Computed values

CaPdGe [Imm2] by r²SCAN -> elastic shear modulus 38.0 GPa, Young's modulus E 99.0 GPa, Poisson's coefficient ν 0.30, ρ 6.11 g/cm3, bulk modulus (K) 81.9 GPa, A^U 0.26
Ni₃CuZn₂ [P4/mmm] by r²SCAN -> DOS(E_F) 0.38 per eV per atom
CaPdZnSn₂ [I4̄m2] by r²SCAN -> average Bader charge of Ca 1.43 e, average Bader charge of Pd -0.76 e, average Bader charge of Zn 0.06 e, average Bader charge of Sn -0.36 e
Sr5As2OSe [Cmc21] by r²SCAN+rVV10 -> n(Se 4p) per atom summed over filled states 5.4, VBM-referenced center of mass of the occupied Se 4p partial DOS -2.81 eV
VRhSn [F-43m] by r²SCAN -> K/G 3.18, longitudinal elastic wave velocity (v_l) 5.26 km/s, transverse acoustic velocity 2.48 km/s, average acoustic velocity 2.79 km/s, Θ_D 316 K, minimum phonon thermal conductivity 0.82 W m-1 K-1
CuMg(SeO₄)₂ [P2₁/c] by r²SCAN -> elastic constant C44 46.2 GPa, elastic constant C55 43.0 GPa, elastic constant C66 37.9 GPa, elastic constant C15 -20.0 GPa, elastic constant C25 -5.2 GPa, elastic constant C35 -20.2 GPa
Mo₂Rh₃Ir₃ [Amm2] by r²SCAN -> interband ε_2 at 3 eV 41, interband ε_2 at 5 eV 9.6
La2NiRhSn4 [Amm2] by r²SCAN -> resistivity–mean free path product along the worst axis 41.8 ×10⁻¹⁶ Ω m²